crystal  space group  method  remark  median of the optical transition energies [eV]
AlWO4  C2/m  DFT-r2SCAN  doubtful: two programs disagree under PBEsol  6.015